Computed values

formula	space group	case	method	remark	result
gas-phase ligand-exchange intermediate (reactants NbF5 + In(CH3)3, products Nb(CH3)F4 + In(CH3)2F)	-	singlet, with both the old and the new bonds	ωB97X-D3(BJ)	-	entropy relative to the separated reactants at 298 K and 1 bar -183.7 J/(mol K); Hirshfeld charge of the first reactant fragment -0.20 e
the reaction AlCl3* → AlCl2* + Cl* on Al-terminated RuAl(100) precovered with 2.5 acac per nm²	-	1.61 nm² cell, acac: acetylacetonate	harmonic transition-state theory on rev-vdW-DF2	this method missed its lab check on clean surfaces' barriers; the saddle has no imaginary mode on a rigid slab; may be too fast, as any rise to the separated fragments isn't counted	200 °C forward rate constant, log10(k/s⁻¹) 4.5; 300 °C forward rate constant, log10(k/s⁻¹) 5.9; 400 °C forward rate constant, log10(k/s⁻¹) 6.9
CuAu-I ordered In0.5Ga0.5As	#115	Cu-on-Ga substitution, net spin 1 μB at charge -1 and 0 μB at charge -2	HSE06	from an extrapolated curve; such barriers missed their lab check, and real ones can be far lower	classical activation energy for hole capture at charge -2, from the CC diagram 0.40 eV
underdense amorphous InGaZnO4 of density 5.53 g/cm³	-	O atom (of a hydroxyl; neighbours Zn at 2.05 Å (which has 4 O), In at 2.12 Å (5 O); H at 0.967 Å; 0.97 Å from the defect) at interstitial H (charge +1; as a hydroxyl; nearest metals In at 2.5 Å, Zn at 2.6 Å, Zn at 2.8 Å, Ga at 2.9 Å and Zn at 3.2 Å)	r²SCAN with half a core hole	such values missed their lab check; a learned potential made the glass	O K-edge onset energy relative to that of the same atom in the defect-free cell 2.35 eV; shift of the intensity-weighted mean energy of the O K-edge absorption vs. the same atom with the defect absent 1.30 eV
the reaction SiH4* → SiH3* + H* on Si-terminated NbSi2(10-12) precovered with 16.9 Nb per nm²	-	1.53 nm² cell	harmonic transition-state theory on r²SCAN+rVV10//rev-vdW-DF2	the same calculation in rev-vdW-DF2 missed its lab check on clean surfaces' barriers; the surface itself rearranges; counts from the reactant's rearranged layer; the layer is metastable	log10 of the reactive sticking probability at 300 °C 0.0
Ta(NMe2)5 adsorbed on hydroxylated wurtzite ZnO(0001), with 5.6 bridging OH per nm²	-	coverage 0.92 per nm², intact	r²SCAN+rVV10	the slab has an unscreened polarization field; a bond of the surface opens	deformation energy of the substrate 1.75 eV; adsorbate distortion energy 2.20 eV; interaction energy of the deformed adsorbate and surface -6.16 eV; adsorption energy contribution from nonlocal vdW correlation -1.09 eV
reaction Ir(EtCp)(chd)* → Ir(chd)* + (EtCp)* on Ir(111) precovered with 7.4 O per nm²	-	1.61 nm² cell, chd: 1,3-cyclohexadiene	r²SCAN+rVV10//rev-vdW-DF2	the same calculation in rev-vdW-DF2 missed its lab check on clean surfaces' barriers; any barrier to entering the layer is left out; only an estimate, as no saddle converged	transition-state energy relative to the gas-phase reactant -0.88 eV
Si3Ge (P-4m2) doped with 3.8×10²⁰ cm⁻³ phosphorus (1.04% of the Si sites)	-	ordered alloy, periodic array of neutral dopants, site beside 4 Si, at the undoped r2SCAN lattice, site symmetry -42m, no spin-orbit coupling	r2SCAN	not checked against measurements; another form is close in energy, and other methods may prefer it	rms electron–impurity matrix element times supercell volume at momentum transfer 0.57 Å⁻¹, 0.21 eV from the band edge 22 eV Å³
nickel disilicide	#225	Rh-on-Ni substitution	r2SCAN	not checked against measurements	heat of solution of rhodium (references: bulk Rh and bulk Ni) -0.73 eV
O interstitial near the amorphous HfO2/monolayer MoS2 interface	-	0.1 Å into the monolayer MoS2 from interface 2, bonded to 3 Hf at charge +2, bonded to 3 Hf at charge -2	HSE06+D3(BJ)	one site in one model; shallow levels aren't counted; includes a wider rearrangement of the stack; the defect moves or rebonds away from this site; a charge that is stable in HSE06 wasn't tried in r2SCAN; its depth differs with its charge	charge state of lowest formation energy for E_F at the MoS2 monolayer VBM 2 e; charge state with the lowest formation energy for E_F at the CBM of ML MoS2 -2 e
otherwise H-terminated 4H-SiC(11-20)	-	reaction AlCl3(g) → AlCl2* + Cl* (dissociative adsorption; AlCl2 goes to the C atom and Cl to the Si atom) at two bonded surface atoms (bare Si and bare C), 1.07 nm² cell	r²SCAN+rVV10	the saddle covers only a later part of the step; so low a frequency is only rough	saddle-point imaginary-mode frequency (lower bound) 66 cm^-1
dried amorphous SiO2, with strained, exposed Si and 1.4 free OH per nm²	-	C atom (in C3H9Si; bonded to 3 H and Si; one of 3 alike) of the adsorbed product of the step O-H* + SiMe3(NMe2) → O-SiMe3* + HNMe2, coverage 0.69 per nm²	PBEsol ΔSCF on r²SCAN+rVV10 geometries	not checked against measurements; one small patch, and a learned potential made the glass; the surface is metastable, as it has a lower form; the product may have lower forms	C 1s core-level shift (CLS) from the C site with 3 H and one Si as nearest neighbors in an isolated DMATMS molecule -0.10 eV
Ru(acac)2(CO)2 adsorbed on Ru(0001) precovered with 23.9 B per nm²	-	1.59 nm² cell, acac: acetylacetonate	optB88-vdW//rev-vdW-DF2	the same calculation in rev-vdW-DF2 missed its lab check on clean surfaces; the surface itself rearranges; the search may have missed a lower arrangement of the layer	adsorbate binding energy (negative = attractive) -2.10 eV; change in adsorbate binding energy from the clean surface (positive = weakened, negative = strengthened) 0.66 eV
amorphous gallium zinc oxide with an atomic Ga:Zn ratio of 1:5	-	O atom (neighbours Zn at 1.91 Å (which has 4 O), Zn at 1.99 Å (4 O), Zn at 2.02 Å (4 O), Zn at 2.49 Å (5 O)), defect-free, quenched sample 7, 1 eV broadening, energy scale calibrated to ZnO's measured peak	r²SCAN with half a core hole	not checked against measurements; a learned potential made the glass	O K-edge absorption cross section at the 1st of 2 peaks 1.16 Mb; cross section at the 2nd of 2 maxima in the O K-edge NEXAFS 0.86 Mb
α-quartz germanium dioxide	#152	Al-on-Ge substitution adjacent to a Si-on-Ge substitution, charge 0, spin 1/2, about C1 symmetry, nucleus: Al with 4 O at 1.70 to 1.87 Å, part of the defect, 1.87 Å from the atom with the most spin	DD-PBE0 on HSE06 geometries	HSE06, which gave the structure, may spread the hole too far; the isotropic part lacks core polarization	²⁷Al isotropic hyperfine coupling constant -22.1 MHz; ²⁷Al dipolar hyperfine coupling b (A_∥ = a_iso + 2b) 1.12 MHz
gas-phase dissociation SbMe2(NEtMe) → SbMe2 + NEtMe	-	-	B2GP-PLYP-D3(BJ)//ωB97X-D3(BJ)	not checked against measurements	bond strength (BDE, 0 K) 2.23 eV
non-crystalline In–Ga–Zn oxide with [In]:[Ga]:[Zn] = 5:1:6	-	O atom (bonded to 2 In and 2 Zn; 3.29 Å from the defect) at an O vacancy (charge 0; the missing O was bonded to 2 In and 2 Zn; nearest metals In at 1.6 Å, In at 1.9 Å, Zn at 2.3 Å, Zn at 2.7 Å and Zn at 2.9 Å)	r2SCAN	not checked against measurements; a learned potential made the glass; with the core hole its sign may differ	initial-state O 1s binding energy relative to the average for oxygen in the defect-free film 0.30 eV; initial-state oxygen 1s core-electron binding energy minus that of the same atom without the defect 0.13 eV
H_i in the interface region of HfO2 on Ga-terminated GaAs(001)	-	0.1 Å into the amorphous HfO2 from interface 2, the lower cation-terminated (001) face of GaAs against HfO2, bonded to 1 O at charge +1, bonded to 1 Ga + 1 Hf at charge -1	HSE06	one site in one model; this method missed its lab check; includes rebonding	mass-weighted distortion ΔQ (+1/-1) 13.9 amu^½ Å
Bi-doped GaN (P63mc, 6.25% of N sites substituted, 2.7×10²¹ cm⁻³)	-	periodic array of neutral dopants, at the undoped r2SCAN lattice, no spin-orbit coupling	TASK on r²SCAN geometries	not checked against measurements	computed mean energy of the third-lowest impurity band in the gap (above the valence band edge) 2.18 eV; computed bottom of the third-lowest impurity band in the gap (above the valence band edge) 1.27 eV; computed top of the third-lowest impurity band in the gap (above the valence band edge) 2.86 eV; filling of the third-lowest impurity band in the gap 100 %; share on Bi of the third-lowest impurity band in the gap 38 %; share on Bi's neighbors of the third-lowest impurity band in the gap 24 %
dimolybdenum carbide	#60	Cl_i diffusion, in the fastest direction, along [001]	r²SCAN+rVV10 + harmonic transition-state theory on rescaled r²SCAN geometries and vibrations	not checked against measurements; the lowest interstitial has a host atom off its site, which may take a high barrier to reach; in the undisturbed crystal it would dissolve less, bind to vacancies more strongly and perhaps move faster; the small cell strains the saddle, raising its energy; one saddle of the network is mostly a move of host atoms, with an assumed prefactor; most of the impurity would be trapped at vacancies, so a measured diffusivity would be lower; reaching this path from the most stable site may cost more	log10 diffusivity (m²/s, T = 100 °C) -15.5; log10 diffusivity (m²/s, T = 400 °C) -11.7; log10 diffusivity (m²/s, T = 800 °C) -9.9; effective activation energy of diffusivity, −k_B d(ln D)/d(1/T), at 400 °C 0.64 eV; log₁₀[D₀/(m² s⁻¹)] at 400 °C -6.9
w-aluminum nitride	-	Li-on-Al substitution adjacent to a vacancy on the N sublattice, charge 0, spin 1/2, about Cs symmetry, nucleus: Al with 4 N at 1.88 to 1.91 Å, 3.0 Å from the atom with the most spin, mean of 2 alike	HSE06	the isotropic part lacks core polarization	²⁷Al isotropic hyperfine coupling constant 6.59 MHz; ²⁷Al dipolar hyperfine coupling b (A_∥ = a_iso + 2b) 0.49 MHz
aminated monoclinic HfO2(001), with 3.8 bridging NH2 and 3.8 bridging OH per nm²	-	reaction N-H* + ZnEt2 → N-ZnEt* + C2H6 (first ligand exchange), 1.06 nm² cell	transition-state theory on RPBE//r²SCAN+rVV10	r2SCAN+rVV10 missed its lab check on barriers	common logarithm of the reaction rate in s⁻¹ per open site under 1 Torr of reactant gas at 100 °C -23.3; common logarithm of the reaction rate in s⁻¹ per open site under 1 Torr of reactant gas at 200 °C -18.2; common logarithm of the reaction rate in s⁻¹ per open site under 1 Torr of reactant gas at 300 °C -14.8; common logarithm of the reaction rate in s⁻¹ per open site under 1 Torr of reactant gas at 400 °C -12.4
amorphous InGaZn4O7 capped with amorphous Al2O3	-	O atom (bonded to 2 Al at 1.77 to 1.88 Å and 1 Ga at 1.85 Å; 4.7 Å from the defect's centre; 0.5 Å into the amorphous Al2O3 from the interface) at an O vacancy (charge 0; 1.4 Å into the amorphous InGaZn4O7 from the interface) in a stack	r²SCAN ΔSCF on HSE06 geometries	atoms' shifts narrowly missed their lab check; one small model of the interface	O 1s core-level shift relative to the same atom in the defect-free structure -0.01 eV
Mo(110) (clean)	-	band of the antisymmetric stretch of H bonded to Mo and Si (mixed with the symmetric stretch of H bonded to Mo and Si; 2 modes per cell) at the reacting site before the step SiH3* → SiH2* + H* (earlier: SiH4 dissociates at its bond to H), 1.1 nm² cell	PBEsol	not checked against measurements	infrared intensity per cell for polarization perpendicular to the surface 1.3 km/mol
periclase (magnesium oxide)	-	Hf-on-Mg substitution, charge +1, spin 1/2, about D4h symmetry, nucleus: Mg with 6 O at 2.08 to 2.14 Å, 3.02 Å from the atom with the most spin, mean of 4 alike	HSE06	the isotropic part lacks core polarization	isotropic part of the ²⁵Mg hyperfine tensor 0.71 MHz; axial component b of the ²⁵Mg hyperfine tensor (A_∥ = A_iso + 2b) -0.19 MHz
wurtzite GaN co-doped with Zn (37.5% of cation sites) and W (12.5% of cation sites)	-	stress-free, one quasi-random Ga24Zn18W6N48 cell	r²SCAN+rVV10	the same calculation in HSE06 missed its lab check; a structure has almost no gap, so the k-mesh may be too coarse	computed bandgap (counting any defect levels) 0.02 eV
SiH3(NMe2) adsorbed on bare Ge(111), with adatoms and rest atoms (2×2)	-	coverage 0.60 per nm², intact	r²SCAN+rVV10	-	deformation energy of the substrate 0.05 eV; adsorbate distortion energy 0.10 eV; interaction energy of the deformed adsorbate and surface -0.85 eV; adsorption energy contribution from nonlocal vdW correlation -0.26 eV
a 4-atom Sn cluster on monolayer WS2	-	lowest form found, unreacted with the surface	rev-vdW-DF2	the same calculation in r2SCAN+rVV10 missed its lab check; the program warned about an electronic state; a cluster changed between flat and heaped in this method; the flat form isn't level	average binding energy per atom of the supported cluster, free-atom reference (positive = bound) 2.51 eV
gaseous VCl3(OtBu)	-	name: (tert-butoxo)trichlorovanadium	ωB97X-D3(BJ)	-	vibrational zero-point energy 3.570 eV
amorphous gallium zinc oxide with an atomic Ga:Zn ratio of 1:1	-	O atom (bonded to 3 Ga; 1.87 Å from the defect) at interstitial H (charge -1; as a hydroxyl; nearest metals Zn at 2.2 Å, Zn at 2.5 Å, Ga at 2.7 Å, Ga at 2.8 Å and Ga at 3.0 Å)	r2SCAN	not checked against measurements; a learned potential made the glass; metals trap two of the electrons; without the cell's charged background, about 0.2 eV higher per unit of positive charge; with the core hole its sign may differ	initial-state O 1s binding energy relative to the average for oxygen in the defect-free film -0.25 eV; initial-state oxygen 1s core-electron binding energy minus that of the same atom without the defect -0.03 eV
platinum dialuminide	#225	Si-on-Pt substitution	PBEsol on r²SCAN geometries	not checked against measurements	heat of solution of silicon (references: bulk Si and bulk Pt) 1.88 eV
carbon interstitial (C_i) in the vicinity of the Al2O3–4H-SiC(0001) interface	-	0.7 Å into the amorphous Al2O3 from interface 1, the Si face, (0001), of 4H-SiC against Al2O3, bonded to 1 C + 3 Si at charge +2, bonded to 4 Si at charge -2	r2SCAN	one site in one model; a metastable level in HSE06; includes a wider rearrangement of the stack; its depth differs with its charge; the same calculation in HSE06 missed its lab check	+2/+1 CTL referenced to the 4H-SiC VBM 2.28 eV